Simulation summary

- LaCl3 (10-10) surface, reaction La* + en(g) → La(en)* (en = ethylenediamine) at a top La atom (originally bonded to 8 Cl), 1.96 nm² cell: ωB97M-V//r2SCAN+rVV10 (remark: not checked against measurements) reaction energy of the ligand's uptake -1.94 eV
- fluorinated bixbyite Y2O3(111), with 3.1 F per nm², reaction Y* + F* + HI(g) → YI* + HF(g) at a top Y atom (originally bonded to 3 O and 3 F), 1.94 nm² cell: HSE06-D3(BJ)//r2SCAN+rVV10 (remark: not checked against measurements; a state may be metastable) reaction energy of the ligand's uptake -0.24 eV
- SnF4 (001) surface, reaction Sn* + F* + C2H6(g) → Sn(C2H5)* + HF(g) at a top Sn atom (originally bonded to 6 F), 1.65 nm² cell: RPBE//r2SCAN+rVV10 (remark: not checked against measurements) reaction energy of the ligand's uptake 0.23 eV
- bare rutile TiO2(110), reaction Ti(OiPr)2* + iPrOH(g) → Ti(OiPr)3* + H* (on O) at a top Ti atom (originally bonded to 5 O), 1.15 nm² cell: RPBE//r2SCAN+rVV10 (remark: not checked against measurements; a state may be metastable; sensitive to the slab's thickness) reaction energy of the ligand's uptake -0.64 eV
- MnCl2 (10-14) surface, reaction Mn* + Cl* + CH3SH(g) → Mn(SCH3)* + HCl(g) at a top Mn atom (originally bonded to 5 Cl), 1.58 nm² cell: rev-vdW-DF2//r2SCAN+rVV10 (remark: not checked against measurements) reaction energy of the ligand's uptake 0.28 eV
- MgF2 (110) surface, reaction Mg(SCH3)* + F* + CH3SH(g) → Mg(SCH3)2* + HF(g) at a top Mg atom (originally bonded to 5 F), 1.58 nm² cell: r2SCAN+rVV10 (remark: not checked against measurements; a state may be metastable) reaction energy of the ligand's uptake 1.47 eV
- NiF2 (110) surface, reaction Ni(NMe2)* + F* + HNMe2(g) → Ni(NMe2)2* + HF(g) at a top Ni atom (originally bonded to 5 F), 1.20 nm² cell: r2SCAN+rVV10 (remark: not checked against measurements) reaction energy of the ligand's uptake 1.46 eV
- fluorinated monoclinic ZrO2(-111) surface at a F coverage of 18.0 nm⁻², reaction Zr* + THF(g) → Zr(THF)* at a top Zr atom (originally bonded to 6 F; already out on the surface, 6.4 Å from its lattice site), in a rebuilt form of the surface, 1.33 nm² cell: ωB97M-V//r2SCAN+rVV10 (remark: not checked against measurements; includes a rearrangement of the surface; the surface has many rebuilt forms, and lower ones may exist; the surface is metastable, as it has a lower form) reaction energy of the ligand's uptake -1.68 eV
- fluorinated α-Al2O3 (0001) surface with an F coverage of 10.2 nm⁻², reaction Al(dmae)2* + F* + Hdmae(g) → Al(dmae)3* + HF(g) (dmae = 2-dimethylaminoethoxide) at a top Al atom (originally bonded to 3 F and 3 O), in a rebuilt form of the surface, 1.37 nm² cell: r2SCAN+rVV10 (remark: not checked against measurements; the surface has many rebuilt forms, and lower ones may exist) reaction energy of the ligand's uptake -0.19 eV
- a-SiO2 with free OH at 1.4 per nm², reaction Si(hfac)3* + Hhfac(g) → Si(hfac)4* + H* (on O) at a top Si atom (originally bonded to 4 O), 1.45 nm² cell: r2SCAN+rVV10 (remark: not checked against measurements; a state is an ion pair, not a neutral adsorbed molecule; a state may be metastable; another Si also takes a fifth neighbour, which the equation doesn't show; crowded by its periodic images; one patch of a glass that a learned potential made; the site is in a strained three-membered ring; the surface is metastable, as it has a lower form) reaction energy of the ligand's uptake 0.10 eV
- adatom on Rh(111), reaction Rh(acac)2* + Hacac(g) → Rh(acac)3* + 0.5 H2(g) at the added Rh atom (originally bonded to 3 Rh), 1.55 nm² cell: RPBE//r2SCAN+rVV10 (remark: not checked against measurements; a state may be metastable; crowded by its periodic images; its electronic state is in doubt; r2SCAN+rVV10's magnetism here may be an artefact) reaction energy of the ligand's uptake 1.30 eV
- HfF4(100) carrying one additional HfF4 formula unit, reaction HfH2* + F* + SiH4(g) → HfH3* + SiH3F(g) at the added Hf atom (originally bonded to 6 F), 1.52 nm² cell: RPBE//r2SCAN+rVV10 (remark: not checked against measurements) reaction energy of the ligand's uptake 0.73 eV
- five-coordinate site of α-AlF3(01-12), reaction Al(SCH3)2* + F* + CH3SH(g) → Al(SCH3)3* + HF(g) at a top Al atom (originally bonded to 5 F), 1.92 nm² cell: RPBE//r2SCAN+rVV10 (remark: not checked against measurements; a state may be metastable) reaction energy of the ligand's uptake 1.96 eV
- NiCl2(10-14) carrying one additional NiCl2 formula unit, reaction NiI* + Cl* + HI(g) → NiI2* + HCl(g) at the added Ni atom (originally bonded to 4 Cl), 1.44 nm² cell: HSE06-D3(BJ)//r2SCAN+rVV10 (remark: not checked against measurements; a lower magnetic state may exist) reaction energy of the ligand's uptake -0.18 eV
- CoF2 (110) surface, reaction Co* + F* + CH4(g) → Co(CH3)* + HF(g) at a top Co atom (originally bonded to 5 F), 1.25 nm² cell: RPBE//r2SCAN+rVV10 (remark: not checked against measurements; its electronic state is in doubt) reaction energy of the ligand's uptake 2.10 eV
- clean MgO(100) slab, reaction Mg(dmae)* + Hdmae(g) → Mg(dmae)2* + H* (on O) (dmae = 2-dimethylaminoethoxide) at a top Mg atom (originally bonded to 5 O), 1.41 nm² cell: HSE06-D3(BJ)//r2SCAN+rVV10 (remark: not checked against measurements; a state may be metastable; crowded by its periodic images) reaction energy of the ligand's uptake -1.25 eV
- chlorinated monoclinic HfO2(-111), with 9.2 Cl per nm², reaction Hf* + dmpe(g) → Hf(dmpe)* (dmpe = 1,2-bis(dimethylphosphino)ethane) at a top Hf atom (originally bonded to 4 O and 3 Cl), 1.31 nm² cell: RPBE//r2SCAN+rVV10 (remark: not checked against measurements; includes the strain of a crowded layer; may include a rearrangement of the surface) reaction energy of the ligand's uptake -2.76 eV
- amorphous HfOF2, reaction Hf(C2H5)* + F* + Zn(C2H5)2(g) → Hf(C2H5)2* + ZnF(C2H5)(g) at a top Hf atom (originally bonded to 6 F), 1.39 nm² cell: HSE06-D3(BJ)//r2SCAN+rVV10 (remark: not checked against measurements; a state may be metastable; one site of one small amorphous model) reaction energy of the ligand's uptake 0.91 eV
- clean hexagonal La2O3(0001) surface, reaction LaCl3* + pyridine(g) → LaCl3(py)* (py = pyridine) at a top La atom (originally bonded to 6 O), 1.20 nm² cell: rev-vdW-DF2//r2SCAN+rVV10 (remark: not checked against measurements; a state may be metastable) reaction energy of the ligand's uptake -0.30 eV
- SrF2 (111) surface, reaction SrBr* + F* + SiBr4(g) → SrBr2* + SiFBr3(g) at a top Sr atom (originally bonded to 7 F), 1.29 nm² cell: rev-vdW-DF2//r2SCAN+rVV10 (remark: not checked against measurements; a state may be metastable) reaction energy of the ligand's uptake -0.54 eV
- GaF3(01-12) with one added GaF3 unit, reaction GaI2* + F* + HI(g) → GaI3* + HF(g) at the added Ga atom (originally bonded to 6 F), 2.01 nm² cell: rev-vdW-DF2//r2SCAN+rVV10 (remark: not checked against measurements; a state may be metastable) reaction energy of the ligand's uptake -0.15 eV
- (111) face of β-PbF2, reaction Pb(NMe2)* + F* + HNMe2(g) → Pb(NMe2)2* + HF(g) at a top Pb atom (originally bonded to 7 F), 1.35 nm² cell: RPBE//r2SCAN+rVV10 (remark: not checked against measurements; may include a rearrangement of the surface) reaction energy of the ligand's uptake 2.07 eV
- adatom on Ni(111), reaction NiCl2* + PMe3(g) → NiCl2(PMe3)* at the added Ni atom (originally bonded to 3 Ni), 1.30 nm² cell: rev-vdW-DF2//r2SCAN+rVV10 (remark: not checked against measurements; a state may be metastable) reaction energy of the ligand's uptake -1.73 eV
- CaF2 (111) surface, reaction Ca* + F* + Si(CH3)3(OCH3)(g) → Ca(OCH3)* + SiF(CH3)3(g) at a top Ca atom (originally bonded to 7 F), 1.52 nm² cell: r2SCAN+rVV10 (remark: not checked against measurements) reaction energy of the ligand's uptake 0.28 eV
- fluorinated rutile SnO2(110) surface with F coverage of 9.3 nm⁻², reaction Sn(Me2amd)2* + F* + H(Me2amd)(g) → Sn(Me2amd)3* + HF(g) (Me2amd = N,N'-dimethylacetamidinate) at a top Sn atom (originally bonded to 5 O and 1 F), 1.29 nm² cell: RPBE//r2SCAN+rVV10 (remark: not checked against measurements; a state may be metastable; crowded by its periodic images; sensitive to the slab's thickness) reaction energy of the ligand's uptake 1.51 eV
- ZnF2(110) carrying one additional ZnF2 formula unit, reaction ZnBr* + F* + SiBr4(g) → ZnBr2* + SiFBr3(g) at the added Zn atom (originally bonded to 5 F), 1.65 nm² cell: HSE06-D3(BJ)//r2SCAN+rVV10 (remark: not checked against measurements) reaction energy of the ligand's uptake -1.01 eV
- CoCl2(10-14) with one added CoCl2 unit, reaction Co(C2H5)* + Cl* + C2H6(g) → Co(C2H5)2* + HCl(g) at the added Co atom (originally bonded to 4 Cl), 1.49 nm² cell: rev-vdW-DF2//r2SCAN+rVV10 (remark: not checked against measurements; another spin state is close in energy; its electronic state is in doubt) reaction energy of the ligand's uptake 1.40 eV
- HfF4 (-111) surface, reaction Hf* + F* + SiCl4(g) → HfCl* + SiFCl3(g) at a top Hf atom (originally bonded to 6 F), 1.78 nm² cell: rev-vdW-DF2//r2SCAN+rVV10 (remark: not checked against measurements) reaction energy of the ligand's uptake -0.24 eV
- CuCl2 (001) surface, reaction Cu(acnac)* + Cl* + Hacnac(g) → Cu(acnac)2* + HCl(g) (acnac = 4-iminopent-2-en-2-olate) at a top Cu atom (originally bonded to 4 Cl), 1.67 nm² cell: r2SCAN+rVV10 (remark: not checked against measurements; a lower magnetic state may exist; a state is an ion pair, not a neutral adsorbed molecule; a state may be metastable; an electron also moves, which the equation doesn't show; its electronic state is in doubt) reaction energy of the ligand's uptake 0.01 eV